When inward N diffusion at the C54 TiSi2(131) surface with Si/Ti termination (axes a < b < c, 1.4 N atoms/nm², from its most stable site up to 2.15 Å deep to that 2.15 to 4.3 Å deep) is calculated with r2SCAN+rVV10 on rescaled rev-vdW-DF2 geometries (remark: not checked against measurements; not the effective barrier, as the route passes a lower minimum that would trap the atom), the energy of the saddle point relative to the starting site, without zero-point energy is 1.39 eV.

When F migration toward the surface in the Al-terminated γ-TiAl(110) slab (indices of the four-atom cell, the most weakly bound atom of an adsorbed layer of 10.2 F atoms/nm² (7 per cell), with the others left on the surface, from its most stable site 2.15 to 5 Å deep to that up to 2.15 Å deep) is calculated with RPBE on rescaled rev-vdW-DF2 geometries (remark: not checked against measurements; a whole plane shifted sideways, so it may depend on the slab's size; not the effective barrier, as the route passes a lower minimum that would trap the atom), the energy of the saddle point relative to the starting site, without zero-point energy is 0.18 eV.

We ran RPBE on rescaled rev-vdW-DF2 geometries on outward diffusion of O at the Mo/Si-terminated tetragonal MoSi2(110) surface (adsorbate density 5.6 O nm⁻² (3/cell), subsurface-to-surface path of the weakest-bound atom between its lowest-energy sites, initial depth up to 2.15 Å, remaining adsorbates on the surface) (remark: not checked against measurements; metastable, as a structure with another adatom moved lies lower; a lower minimum on the inner side makes the barrier from there higher; the saddle leads to a state with another adatom moved; not the effective barrier, as the route passes a lower minimum that would trap the atom) and found that its energy of the saddle point relative to the starting site, without zero-point energy is 0.18 eV.

We ran r2SCAN+rVV10 on rescaled rev-vdW-DF2 geometries on outward migration of atomic oxygen at the silicon-terminated (110) surface of Mo3Si (adsorbate density 10.3 O nm⁻² (7/cell), subsurface-to-surface path of the weakest-bound atom between its lowest-energy sites, initial depth up to 2.15 Å, remaining adsorbates on the surface) (remark: not checked against measurements; metastable, as a structure with another adatom moved lies over 1 eV lower; not the effective barrier, as the route passes a lower minimum that would trap the atom) and found that its energy of the saddle point relative to the starting site, without zero-point energy is 0.02 eV.

We ran r2SCAN+rVV10 on rescaled rev-vdW-DF2 geometries on boron ingress at the Ni/Si-terminated (111) face of NiSi (axes b < a < c, 1.3 B atoms/nm², from its most stable site up to 2.15 Å deep to that 2.15 to 4.3 Å deep) (remark: not checked against measurements; the saddle leads to a state with a displaced host atom; not the effective barrier, as the route passes a lower minimum that would trap the atom) and found that its energy of the saddle point relative to the starting site, without zero-point energy is 1.22 eV.

When outward diffusion of F at the Al-terminated RuAl(100) surface (the most weakly bound atom of an adsorbed layer of 5.6 F atoms/nm² (4 per cell), with the others left on the surface, from its most stable site 2.15 to 4.3 Å deep to that up to 2.15 Å deep) is calculated with rev-vdW-DF2 (remark: not checked against measurements; the shallow and deep sites lie at nearly one depth; the saddle leads to a state with another adatom moved; not the effective barrier, as the route passes a lower minimum that would trap the atom), the energy of the saddle point relative to the starting site, without zero-point energy is 0.01 eV.

When fluorine ingress at the Si/Ti-terminated (210) face of TiSi (axes b < c < a, the most weakly bound atom of an adsorbed layer of 10.3 F atoms/nm² (10 per cell), with the others left on the surface, from its most stable site up to 2.15 Å deep to that 2.15 to 4.3 Å deep) is calculated with rev-vdW-DF2 (remark: not checked against measurements; metastable, as a structure with a displaced host atom lies over 1 eV lower; not the effective barrier, as the route passes a lower minimum that would trap the atom), the energy of the saddle point relative to the starting site, without zero-point energy is 0.97 eV.

When inward diffusion of O at the ferromagnetic Ni(111) surface (weakest-bound O_ads of 2 per cell (4.2 atoms nm⁻²), starting in the first 2.15 Å below the surface and ending 2.15–4.3 Å below it, both at minimum-energy sites, coadsorbates staying on the surface) is calculated with BEEF-vdW on rescaled rev-vdW-DF2 geometries (remark: not checked against measurements; not the effective barrier, as the route passes a lower minimum that would trap the atom), the energy of the saddle point relative to the starting site, without zero-point energy is 1.20 eV.